Computed values

We ran AM05 on a calcium substitutional on lanthanum in orthorhombic BaLaCuSe3 (space group Pnma) (1 in 8) (remark: doubtful: it includes the strain energy of another functional's geometry) and found that its substitutional energy is 1.39 eV.